Calculated properties

When a lead dopant on an iron site (site 1 of 3) in FeGa intermetallic (space group R-3m, #166) (1 of 13 replaced) is calculated with r²SCAN+rVV10, the DOS within ~0.4 eV of EF is 0.491 states/eV per atom, the spin polarisation near the Fermi level is -39.50 %, the M_tot per cell is 28.03 μ_B and the highest spin moment of any atom is 2.582 μ_B.
When Au substituting for Cu (site 1 of 3) in Mg2YCu9 (space group R-3m) (11.1% Au) is calculated with DFT (LDA), the DOS within ~0.4 eV of EF is 0.433 states/eV per atom.
We ran BEEF-vdW on the palladium gallium germanide Pd4Ga3Ge (space group R3, #146) and found that its DOS within ~0.4 eV of EF is 0.239 states/eV per atom.
When a neutral cobalt-site vacancy (next to 12 Co) in MnCo7 intermetallic (space group Fm-3m, #225) (32-atom simulation cell) is calculated with DFT-r2SCAN, the DOS within ~0.4 eV of EF is 0.761 states/eV per atom, the spin polarisation near the Fermi level is -59.51 %, the M_tot per cell is 61.92 μ_B and the highest spin moment of any atom is 3.382 μ_B.
When a neutral nitrogen interstitial in Y3TiGa12 intermetallic (space group P4/mmm, #123) (32-atom simulation cell) is calculated with DFT-HSE06, the DOS within ~0.4 eV of EF is 0.346 states/eV per atom.
When MgIrZn2 intermetallic (space group I4/mmm, #139) is calculated with r²SCAN+rVV10+SOC, the DOS within ~0.4 eV of EF is 0.349 states/eV per atom.
When a sulfur dopant on a tellurium site in vanadium telluride V3Te2 (space group I4/mmm, #139) (1 of 10 replaced) is calculated with OFR2, the DOS within ~0.4 eV of EF is 0.732 states/eV per atom.
When a neutral tin-site vacancy (next to 12 Ag) in silver copper tin antimonide Ag11CuSn3Sb (space group Pmm2, #25) (32-atom simulation cell) is calculated with rev-vdW-DF2, the DOS within ~0.4 eV of EF is 0.295 states/eV per atom.
When Cr substituting for Co in CoHfF6 (space group Fm-3m) (1 in 4) is calculated with DFT-PBEsol (remark: doubtful: the run may have ended in a false, metastable or unconverged electronic or spin state), the DOS within ~0.4 eV of EF is 0.457 states/eV per atom, the spin polarisation near the Fermi level is -68.25 %, the M_tot per cell is 11.97 μ_B and the highest spin moment of any atom is 2.918 μ_B.
When an iron dopant on a cobalt site (9-fold site) in Y6Co2Zn intermetallic (space group Immm, #71) (1 of 8 replaced) is calculated with DFT-HSE06, the DOS within ~0.4 eV of EF is 0.758 states/eV per atom, the spin polarisation near the Fermi level is -5.28 %, the M_tot per cell is 6.845 μ_B and the highest spin moment of any atom is 2.801 μ_B.
We ran DFT-r2SCAN on the uranium molybdenum oxide UMo2O6 (space group C2/m, #12) (remark: doubtful) and found that its DOS within ~0.4 eV of EF is 0.290 states/eV per atom and its spin polarisation near the Fermi level is 72.43 %.
When Ga substituting for In in Mg4Ag3In (space group P4/mmm) (1 in 4) is calculated with DFT-r2SCAN, the DOS within ~0.4 eV of EF is 0.257 states/eV per atom.
When a copper dopant on a gold site in CoAuSn2 intermetallic (space group P-3m1, #164) (x_Cu = 25%) is calculated with DFT-r2SCAN, the DOS within ~0.4 eV of EF is 0.574 states/eV per atom.
When a neutral zirconium-site vacancy (site 1 of 2) in zirconium oxide Zr2O (space group P312, #149) (36-atom simulation cell) is calculated with r²SCAN+D3(BJ), the DOS within ~0.4 eV of EF is 0.430 states/eV per atom.
When an arsenic dopant on an antimony site (site 2 of 3) in Sb5 Se1 Y6 (space group C2/m, #12) (1 of 15 replaced) is calculated with r²SCAN+SOC, the DOS within ~0.4 eV of EF is 0.214 states/eV per atom.
When the iron silicide Fe15Si (space group Pm-3m, #221) is calculated with vdW-DF-cx, the DOS within ~0.4 eV of EF is 0.958 states/eV per atom, the spin polarisation near the Fermi level is 9.66 % and the highest spin moment of any atom is 2.389 μ_B.
When ZrTaW14 intermetallic (space group Cmmm, #65) is calculated with DFT-HSE06, the DOS within ~0.4 eV of EF is 0.311 states/eV per atom.
We ran DFT (LDA) on the magnesium molybdenum silicide MgMo2Si2 (space group P4/mbm, #127) and found that its DOS within ~0.4 eV of EF is 0.261 states/eV per atom.
We ran DFT-r2SCAN on In substituting for Ir (13-fold site) in Ir3Si (space group I4/mcm) (1 in 24) and found that its DOS within ~0.4 eV of EF is 0.507 states/eV per atom.
We ran WC on a neutral lanthanum-site vacancy in strontium lanthanum ruthenium silicide SrLaRu2Si2 (space group P4mm, #99) (24-atom simulation cell) and found that its DOS within ~0.4 eV of EF is 0.552 states/eV per atom.
When a neutral Si vacancy (next to 4 Si and 8 Ti) in ZrTi3V2Si6 (space group Pm) (24-atom cell) is calculated with r²SCAN+SOC, the DOS within ~0.4 eV of EF is 0.660 states/eV per atom.
When a neutral Ru vacancy in K2NbRuO6 (space group Fm-3m) (40-atom cell) is calculated with DFT-PBEsol (remark: doubtful), the DOS within ~0.4 eV of EF is 0.488 states/eV per atom.
When Sn4Sb3Te (space group Cmmm) is calculated with SG4, the DOS within ~0.4 eV of EF is 0.493 states/eV per atom.
We ran AM05 on a neutral Bi vacancy in Cs2Lu2Bi2S (space group I4/mmm) (35-atom cell) and found that its DOS within ~0.4 eV of EF is 0.197 states/eV per atom.